Computed values

Ta(NMe2)5 adsorbed on dried amorphous SiO2, with strained, exposed Si and 1.4 free OH per nm², adsorbed as the whole molecule, 0.69 per square nanometre by RPBE-D3//r2SCAN+rVV10 (remark: the same calculation in r2SCAN+rVV10 missed its lab check; one small patch, and a learned potential made the glass; the surface is metastable, as it has a lower form; at best metastable, as a reacted form is lower in r2SCAN+rVV10) => E_ad (negative values indicate attraction to the surface) -1.30 eV
initially bare a-InGaZnO4 with 12.0 HF adsorbed per nm², removal of one surface atom as InF3(g), in-plane supercell area: 1.16 nm2 by RPBE//r2SCAN+rVV10 (remark: not checked against measurements; a rebuilt layer, which a real surface needn't reach; an upper bound; one patch of a glass that a learned potential made) => lowest-energy removal cost among the sites examined, any ligands taken off the surface 2.51 eV